| Crystal | Symmetry | Method | Result |
|---|---|---|---|
| HfPt$_6$In | P4/mmm, #123 | r2SCAN | colour CIELAB (L*) 81; colour CIELAB (a*) 3; colour CIELAB (b*) -3; colour CIELAB (C*) 5 |
| KCu$_3$F$_8$ | C2/m, #12 | r2SCAN | field gradient Vzz (K) 2.13 ×10²¹ V/m²; field gradient's asymmetry (K) 0.78; quadrupole coupling size (K) 3.10 MHz; highest NQR line (K) 1.70 MHz |
| RbCrP2O5S2 | C2 | r2SCAN | field gradient Vzz (Rb) -1.12 ×10²¹ V/m²; field gradient's asymmetry (Rb) 0.96; quadrupole coupling size (Rb) 3.61 MHz; highest NQR line (Rb) 2.06 MHz; field gradient Vzz (Cr) 2.59 ×10²¹ V/m²; field gradient's asymmetry (Cr) 0.12 |
| Np2AsON | P3m1 | r2SCAN | reflectance (450 nm) 33 %; reflectance (550 nm) 38 %; reflectance (633 nm) 44 %; reflectance (650 nm) 44 % |